one N atom replacing one O atom in amorphous In-Zn oxide (In:Zn atomic ratio 1:2), at an O site with original bond lengths of 1.92, 1.99 and 2.08 Å (Zn–O) and 2.10 Å (In–O)
functional: DD-PBE0
remark: a learned potential made the glass; not checked against measurements, and a related check on crystals missed; one site in one model
E_CBM - E(+/−): 0.69 eV
E(+/−) - E_VBM: 2.04 eV

Re on B's site in free-standing monolayer h-BN
functional: DFT-HSE06
remark: the conduction band edge is a weakly bound state; such values missed their lab check
E_CBM - E(+/0): 3.84 eV
E_CBM - E(0/−): 0.59 eV